hexagonal AuC2Hf4Si (No. 187), on the lattice of Ta4AuSiC2 by PBEsol => phonon-limited resistivity at 300 K 26.5 μΩ cm